DFT results

| Crystal | Symmetry | System | Method | Minimum B-Co distance [angstrom] | Distance from B to the nearest ideal Co lattice site [angstrom] |
|---|---|---|---|---|---|
| Co (cobalt metal) | Fm-3m, cubic | B<sub>i</sub> defect, ferromagnetic, most stable site, B next to 6 Co | RPBE | 1.93 | 1.78 |